crystal  case  theory  remark  log base 10 of the per-second reaction rate constant of the adsorbed species at 25 °C  log base 10 of the per-second reaction rate constant of the adsorbed species at 250 °C  log base 10 of the per-second reaction rate constant of the adsorbed species at 600 °C
α-cristobalite SiO₂(101) surface with 4.9 single silanols/nm²  etch step (*O)3Si(NH2) + HF(g) + H2O(g) → (*O)3SiF + H2O(g) + NH3(g) (HF replacing NH2, with H2O as the proton's relay), computational cell spanning 1.63 nm² in the surface plane  transition-state theory on r²SCAN+rVV10  this method missed its lab check on barriers; a higher saddle may lie on the way; a proton is already shared or passed in the adsorbed state; other bonds change too; the products lie above the transition state  -0.8  4.8  7.7